First-principles data

[RPBE ΔSCF on r2SCAN+rVV10 geometries] bare C54-TiSi2(001), I atom (bonded to Ti of the surface; one of 2 alike) of reacted SiH2I2 (split into SiH2 (on Si and Ti) and 2 × I (on Ti)), coverage 0.64 per nm² (remark: its lab check passed, but had no case like this; the thin slab distorts; the surface is metastable, as it has a lower form; other products may be lower): core-level I 3d5/2 binding energy (from the Fermi level, calibrated to one measured line) = 619.03 eV
[RPBE ΔSCF on r2SCAN+rVV10 geometries] Ir(111)-(2×2) with 0.25 ML of O in fcc sites, I atom (in HISi; bonded to Si, and to Ir of the surface) of reacted SiH2I2 (split into HISi (on Ir and O), OH (with O from the slab, with no bond to the surface) and I (on Ir)), surface coverage 0.98 nm⁻² (remark: its lab check passed, but had no case like this; other products may be lower): core-level I 3d5/2 binding energy (from the Fermi level, calibrated to one measured line) = 619.45 eV
[HSE06 ΔSCF on r2SCAN+rVV10 geometries] Si(100)-(2×1), with one Cl on each dimer atom, I atom (in HfI3; bonded to Hf; one of 3 alike) of reacted HfI4 (split into ClHfI3 (with Cl from the slab, with no bond to the surface) and I (on Si)), coverage 0.85 per nm² (remark: its lab check passed, but had no case like this; other products may be lower): core-level I 3d5/2 binding energy (from the vacuum level of the adsorbate-free surface, calibrated to one measured line) = 625.44 eV
[PBEsol ΔSCF on r2SCAN+rVV10 geometries] clean RuAl(110) surface, I atom (bonded to 2 Ru of the surface) of reacted HI (split into I (on Ru) and H (on Ru)), surface coverage 1.00 nm⁻² (remark: its lab check passed, but had no case like this; other products may be lower): core-level I 3d5/2 binding energy (from the Fermi level, calibrated to one measured line) = 619.57 eV
[r2SCAN ΔSCF on r2SCAN+rVV10 geometries] bare α-Al2O3(0001), I atom (bonded to Si) of intact adsorbed SiH2I2, coverage 0.73 per nm² (remark: its lab check passed, but had no case like this; at best metastable, as a reacted form is lower): core-level I 3d5/2 binding energy (from the vacuum level of the adsorbate-free surface, calibrated to one measured line) = 625.27 eV
[PBEsol ΔSCF on r2SCAN+rVV10 geometries] Cu(111) (clean surface), I atom (bonded to 3 Cu of the surface; one of 2 alike) of intact adsorbed SiH2I2, surface coverage 1.14 nm⁻² (remark: its lab check passed, but had no case like this; partly dissociated, with a bond stretched by over 18%; at best metastable, as a reacted form is lower): core-level I 3d5/2 binding energy (from the Fermi level, calibrated to one measured line) = 619.70 eV
[PBEsol ΔSCF on r2SCAN+rVV10 geometries] HfO2(-111) (monoclinic, hydroxylated, 2.3 terminal OH nm⁻² + 2.3 bridging OH nm⁻²), I atom (bonded to C, and to Hf of the surface) of intact adsorbed EtI, surface coverage 0.76 nm⁻² (remark: its lab check passed, but had no case like this): core-level I 3d5/2 binding energy (from the vacuum level of the adsorbate-free surface, calibrated to one measured line) = 625.99 eV
[PBEsol ΔSCF on r2SCAN+rVV10 geometries] clean TiN(100) surface, I atom (bonded to Hf, and to Ti of the surface; one of 4 alike) of intact adsorbed HfI4, surface coverage 0.86 nm⁻² (remark: its lab check passed, but had no case like this): core-level I 3d5/2 binding energy (from the Fermi level, calibrated to one measured line) = 620.19 eV
[HSE06 ΔSCF on r2SCAN+rVV10 geometries] a-Si3N4 with 4.3 NH2 sites and 4.3 NH sites per nm² of surface, I atom (bonded to Hf; one of 4 alike) of intact adsorbed HfI4, surface coverage 0.86 nm⁻² (remark: its lab check passed, but had no case like this; one small patch, and a learned potential made the glass; the surface is metastable, as it has a lower form; at best metastable, as a reacted form is lower): core-level I 3d5/2 binding energy (from the vacuum level of the adsorbate-free surface, calibrated to one measured line) = 623.00 eV
[PBEsol ΔSCF on r2SCAN+rVV10 geometries] OH-terminated amorphous SiO2 (4.1 OH nm⁻²), I atom (bonded to Ti; one of 2 alike) of intact adsorbed TiI4, surface coverage 0.69 nm⁻² (remark: its lab check passed, but had no case like this; one small patch, and a learned potential made the glass; the surface is metastable, as it has a lower form): core-level I 3d5/2 binding energy (from the vacuum level of the adsorbate-free surface, calibrated to one measured line) = 624.15 eV
[PBEsol ΔSCF on r2SCAN+rVV10 geometries] Ru(0001), with a quarter layer of O in hcp hollows (2×2), I atom (bonded to 3 Ru of the surface; one of 3 alike) of reacted SiI4 (split into ISi (on O and Ru) and 3 × I (on Ru)), coverage 0.99 per nm² (remark: its lab check passed, but had no case like this; other products may be lower): core-level I 3d5/2 binding energy (from the Fermi level, calibrated to one measured line) = 619.78 eV